At the r2SCAN+rVV10 level, the band of the Ge-H stretch of GeH2 bonded to two Si (the lower in wavenumber of 2 such; one mode per cell) at the reacting site before the step Cl* + H* → HCl(g) (with one atom from each of two neighbouring top atoms that aren't dimerised (GeH-Cl and GeH-H); each site atom also has an outer H) on (001) face of silicon (2×1 structure, rest of the surface covered with H) (cell area 2.4 nm²) shows a mean length of the bonds involved in the stretch of 1.539 angstrom and a Cartesian IFC between the bonded atoms in the bond direction of 14.8 eV/Å².
According to r2SCAN+rVV10, the band of the symmetric C-H stretch of CH3 bonded to C (one mode per cell) at the reacting site before the step Et* + H* → C2H6 (earlier: C2H6 dissociates at a bond to H) on bare Ru(0001) (1.0 nm² cell) has a mean length of the bonds involved in the stretch of 1.095 angstrom and a Cartesian IFC between the bonded atoms in the bond direction of 29.4 eV/Å².